First-principles data

compound; symmetry; system; theory; remark; result
ordered Cd0.2Hg0.4Zn0.4Te; No. 44; +2.25% uniaxial strain along [100]; Stillinger-Weber (force field); -; "strain energy 2.650 meV per atom; uniaxial tensile stress (negative in compression) 1.211 GPa"
CdPTe3; C2/m; +3.6% biaxial strain in the (001) plane; PET-OMAD-S+D3(BJ) (machine-learned potential); -; "strain energy 14.45 meV per atom; direction-averaged in-plane stress σ_ip (positive for tension) 2.271 GPa"
AlAs5Ga5P; No. 156; +1% uniaxial strain along [1-100]; GFN1-xTB (tight binding); -; "strain energy 0.560 meV per atom; uniaxial tensile stress (negative in compression) 0.798 GPa"
BInP2; No. 160; +1.2% biaxial strain in the (0001) plane; PET-OMAD-S (machine-learned potential); -; "strain energy 2.300 meV per atom; direction-averaged in-plane stress σ_ip (positive for tension) 1.705 GPa"
AsO6PbSb; No. 149; -2.4% biaxial strain in the (0001) plane; PET-OMAD-S (machine-learned potential); -; "strain energy 14.57 meV per atom; direction-averaged in-plane stress σ_ip (positive for tension) -7.120 GPa"
CoNi; No. 123; +0.75% biaxial strain in the (001) plane; MACE-MPA-0 (machine-learned potential); -; "strain energy 1.014 meV per atom; direction-averaged in-plane stress σ_ip (positive for tension) 1.927 GPa"
Sc3InN4; P-43m; +0.5% biaxial strain in the (111) plane; PET-OMat-S+D3(BJ) (machine-learned potential); -; "strain energy 0.541 meV per atom; direction-averaged in-plane stress σ_ip (positive for tension) 1.169 GPa"
ordered Mg0.5Zn0.5O; No. 8; +4.5% uniaxial strain along [001], other dimensions held; DFT (r2SCAN); doubtful: it includes the strain energy of another functional's geometry; strain energy 29.57 meV per atom
chalcopyrite CuInSe2; I-42d; +2% uniaxial strain along [001]; PET-OMAD-S (machine-learned potential); -; "strain energy 0.945 meV per atom; uniaxial tensile stress (negative in compression) 0.666 GPa"
MgGeN2; P3m1; +0.5% biaxial strain in the (0001) plane; PBE+D3(BJ); -; "strain energy 0.534 meV per atom; direction-averaged in-plane stress σ_ip (positive for tension) 1.559 GPa"
AgCl4In; No. 12; -0.75% biaxial strain in the (100) plane; DFT (LDA); -; "strain energy 0.558 meV per atom; direction-averaged in-plane stress σ_ip (positive for tension) -0.507 GPa"
ordered Sn0.75Si0.25; No. 115; +1.6% uniaxial strain along [110]; GFN1-xTB (tight binding); -; "strain energy 1.016 meV per atom; uniaxial tensile stress (negative in compression) 0.676 GPa"